First-principles data

InGaZnO4, recoiling O atom, layered, Ga/Zn ordered, cell edges b < a < c, bound to 1 Ga and 3 In, 182 atoms in the cell, 0 K, PKA direction some 3° off [001] (56° from the nearest bond direction), aimed 1.7 Å wide of the O atom 4.5 Å ahead, one 15.7 eV recoil trajectory
functional: r2SCAN molecular dynamics
remark: may be off, as a trajectory didn't conserve energy well
displacement of the primary knock-on atom from its lattice site at 2.45 fs: 0.33 Å
displacement of the primary knock-on atom from its lattice site at 4.09 fs: 0.55 Å
displacement of the primary knock-on atom from its lattice site at 5.76 fs: 0.76 Å
displacement of the primary knock-on atom from its lattice site at 8.37 fs: 1.07 Å
displacement of the primary knock-on atom from its lattice site at 12.2 fs: 1.47 Å
displacement of the primary knock-on atom from its lattice site at 18.96 fs: 2.06 Å

WSe2, recoiling W atom, 2H stacking, 6 Se nearest neighbours, 0 K, 150-atom cell with r2SCAN+rVV10 lattice parameters, initial velocity roughly 3° from [10-10], at 65° to a bond, line of flight passing 1.5 Å from the W atom 2.9 Å ahead, individual trajectory for a 29.7 eV recoil
functional: r2SCAN molecular dynamics
displacement of the primary knock-on atom from its lattice site at 1057.03 fs: 2.65 Å